Simulation summary

Task: estimate the PBEsol result for YNbPd [I4mm].
Answer: bulk modulus 90 GPa

Q: What does PBE give for chalcopyrite copper aluminum selenide [I-42d, #122]?
A: The density is 4.639 g/cm³, the mean distance to the nearest neighbour is 2.433 Å, the lattice constant a is 5.647 Å, the lattice constant c is 11.15 Å and the mean distance from Al to its 4 nearest neighbours is 2.430 Å.
As measured, CuAlSe2 (I-42d) has a density of 4.7 g/cm³ (chalcopyrite) and a = 5.602 Å (chalcopyrite).